Formula & Symmetry & System & Method & Mean interatomic distance between zirconium and its 12 nearest neighbouring atoms [Å] & Mean interatomic distance between hafnium and its 12 nearest neighbouring atoms [Å] \\
\hline
ordered Hf$_{0.25}$Zr$_{0.25}$Ti$_{0.5}$Ge & P2/m & 2 + 2 superlattice & PBEsol & 2.918 & 2.911 \\